DFT results

Q: What does EAM (force field) give for NiAg₂ (I4/mmm, tetragonal) (remark: without LO-TO splitting)?
A: The ω_max(Γ) is 198 cm⁻¹.

Q: What does DFT (PBE) give for CaZrPd₄Bi₂ (R3̄m, rhombohedral)?
A: The calculated band gap is 0.00 eV.

Task: estimate the HSE06 hybrid DFT result for ordered Hf₀.₅Ti₀.₅S₂ (P3̄m1, trigonal) (-1% equibiaxial strain in (0001)).
Answer: calculated band gap 0.78 eV

Q: What does DFT (PBEsol) give for CoTiF₆ (Fm3̄m, cubic) (same cell size and shape as CoZrF₆)?
A: The total magnetic moment per atom is 0.38 μ_B/atom.